First-principles data

We ran GGA-PBEsol on orthorhombic Ta2NbC3 (space group Immm, #71) and found that its N(E) within ~0.2 eV of EF is 0.302 states/eV per atom.
When rhombohedral silver aluminium telluride (space group R-3m, #166) is calculated with GGA-PBE, the N(E) within ~0.2 eV of EF is 0.355 states/eV per atom and the mean magnitude of the group velocity on the Fermi surface is 5.104 10⁵ m/s.
When a (10-10)-oriented surface of alpha-sodium disulfide (space group P-62m, #189) (4.4 Å thick film) is calculated with GGA-PBE, the E_vac − E_CBM is 2.18 eV.
When a (100)-oriented surface of orthorhombic TiPdSi2 (space group Pmn21, #31) (7.8 Å thick film) is calculated with GGA-PBE, the average distance from each atom to its closest neighbor is 2.502 Å, the geometric slab thickness excluding atomic radii is 6.120 Å and the separation of the closest pair of atoms is 2.432 Å.
We ran r²SCAN on tetragonal ordered AgIn0.5Ga0.5Se2 (space group I-4, #82) and found that its ΔHf is -0.54 eV per atom.
We ran HSE06@PBE on a (11-20)-oriented surface of trigonal ordered CdSe0.5Te0.5 (space group P3m1, #156) (4.4 Å thick film) and found that its valence band maximum below the vacuum level is 6.18 eV.
We ran GGA-PBE on a neutral Sn vacancy (site 1 of 2) in Sn2GeSiO8 (space group P2) (48-atom cell, from the pure elements) (remark: doubtful: it includes the strain energy of another functional's geometry) and found that its defect formation enthalpy ΔHf is 10.52 eV.
When monoclinic ordered In0.4Ga0.6Sb (space group Cm, #8) is calculated with WC, the N(E) within ~0.4 eV of EF is 0.055 states/eV per atom.
We ran PET-OMAD-S (machine-learned potential) on neutral V_Bi in rucklidgeite (PbBi2Te4) (space group R-3m, #166) (pure-element reservoirs, 28-atom supercell) (remark: doubtful: it includes the strain energy of another functional's geometry) and found that its defect formation enthalpy ΔHf is 2.10 eV.
When a (10-10) thin film of gallium(III) nitride (roughly 8 Å in thickness, outermost Ga sites occupied by B) is calculated with PBE0@PBE, the E_vac − E_CBM is 3.12 eV.
We ran r²SCAN on a (010)-oriented surface of orthorhombic ordered W0.5Mo0.5Ge0.5Si1.5 (space group Amm2, #38) (4.6 Å thick film) and found that its work function φ is 4.40 eV.
When P_O (4-fold site) in orthorhombic HInO2 (space group Pmn21, #31) (1-in-16 replacement) is calculated with GGA-PBE, the net magnetic moment of the simulation cell (spin only) is 1 μ_B and the highest spin magnetic moment among all atomic sites is 0.231 μ_B.
When the (11-20) surface of SnSi3C4 (space group P3m1) (8.0 Å film) is calculated with GGA-PBEsol, the surface energy per unit area is 2.21 J m-2.
When rhombohedral Zr3N2 (space group R-3c, #167) is calculated with GGA-PBEsol, the N(E) within ~0.4 eV of EF is 0.455 states/eV per atom.
We ran PBE+D3(BJ) on tetragonal Mg2SnPbO4 (space group I4mm, #107) and found that its ΔHf is -1.75 eV per atom.
When the (11-20) surface of Ge3SSeTe (space group P3m1) (5.9 Å film) is calculated with GGA-PBEsol, the average distance from each atom to its closest neighbor is 2.479 Å, the geometric slab thickness excluding atomic radii is 4.124 Å and the separation of the closest pair of atoms is 2.228 Å.